Calculated properties

## CuAu-ordered GaAlN$_{2}$ in P$\bar{4}$m2, #115, under biaxial strain of -1.5% in the (110) plane, other dimensions fixed
GLLB-SC results
calculated E$_{g}$: 4.5 eV

## In3GaS4 in P3m1
PBE+D3(BJ) results
calculated E$_{g}$: 0.8 eV